Simulation summary

Ca5Si2Bi in Fmmm, No. 69, Ca_{Bi}^{0}, 32 atoms/cell by OFR2 → density of states within about 0.4 eV of the Fermi level 0.414 states/eV per atom
Sc2AsO in R-3m, No. 166 by HSE → density of states within about 0.4 eV of the Fermi level 0.317 states/eV per atom, shear modulus (Hill average) 65.71 GPa, Young's modulus (Hill average) 167.1 GPa, elastic constant C11 187.6 GPa, elastic constant C12 88.35 GPa, elastic constant C13 82.67 GPa
SrRu2GeAs in I4mm by BLYP → density of states within about 0.4 eV of the Fermi level 0.490 states/eV per atom
RhPt2Ga2 in P-3m1, neutral Ga-on-Pt antisite, 45-atom cell by r2SCAN+SOC → density of states within about 0.4 eV of the Fermi level 0.240 states/eV per atom